Simulation summary

[rMS-RPBEl] RuMoTaTi in F-43m, W-for-Mo substitution, 1 in 8 (remark: doubtful: it includes the strain energy of another functional's geometry): substitution energy = 0.38 eV
[vdW-DF-C09] Sn₂Hg₃Ag₄Se₉ in P1, In-for-Hg substitution (site 1 of 3), 1 in 6 (remark: doubtful: it includes the strain energy of another functional's geometry): substitution energy = -0.67 eV
[LDA] MnPbNa₂Cl₆ in R3, Se-for-Cl substitution (site 1 of 2), 1 in 24 (remark: doubtful: it includes the strain energy of another functional's geometry): substitution energy = 2.51 eV
[r2SCAN] TiMg₆O₈ in Fm-3m, Na-for-Mg substitution, 1 in 24: substitution energy = 4.65 eV
[PBEsol] NiFe₂P in P1, Os-for-Fe substitution (next to 7 Fe, 3 Ni and 4 P), 1 in 16 (remark: doubtful: it relaxed to a cell whose proportions differ from the given one's by over 8%): substitution energy = 1.10 eV
[LDA] GaCu₃Mg₂ in P6₃/mmc, Hg-for-Ga substitution, 1 in 6 (remark: doubtful: it includes the strain energy of another functional's geometry): substitution energy = 0.19 eV
[r2SCAN] Cu₃AsS₄ in P-43m, Zn-for-As substitution, 1 in 8: substitution energy = -1.29 eV
[PBEsol] wurtzite GaAs in P63mc, Ta substituting for Ga, 1 in 24: substitution energy = 2.55 eV